Simulation summary

palladium ditelluride in #64
functional: r2SCAN+rVV10
energy of formation: -0.31 eV/atom
measured: PdTe2 (P-3m1): formation enthalpy -75.75 kJ/mol (298.15 K, solution calorimetry)

BaPdWO₆ in #149
functional: r²SCAN
energy of formation: -1.99 eV/atom

Mg₂Hf₂Pt₃ in #166
functional: r²SCAN
energy of formation: -0.96 eV/atom

BaRuZnH₆ in #149
functional: r²SCAN
energy of formation: -0.32 eV/atom

Ag₂Zn₂Ga₅ in #2
functional: r²SCAN
energy of formation: 0.07 eV/atom

Mg₂Co₆C in #225
functional: r²SCAN
energy of formation: 0.16 eV/atom

Sc₄RuIr₂Sn in #166
functional: r²SCAN
energy of formation: -0.85 eV/atom

Ni₃Nb(PO₄)₄ in #6
functional: r2SCAN+U
energy of formation: -2.16 eV/atom

RuPtZnAl in #216
functional: r²SCAN
energy of formation: -0.68 eV/atom

ZnInON in #26
functional: r²SCAN
energy of formation: -0.81 eV/atom

Mn13Al4Sb2Si2O28 in C2/m
functional: r2SCAN+U
energy of formation: -2.43 eV/atom

H2TeCl6 in C2/c
functional: r2SCAN+rVV10
energy of formation: -0.71 eV/atom

Y3NiAl2 in Pnma
functional: r²SCAN
energy of formation: -0.41 eV/atom

Cs2Rb3IO6 in C2/m
functional: r²SCAN
energy of formation: -1.29 eV/atom

CaPO₃ in #14
functional: r²SCAN
energy of formation: -2.85 eV/atom

Rb₃AlAs₂ in #72
functional: r2SCAN+rVV10
energy of formation: -0.64 eV/atom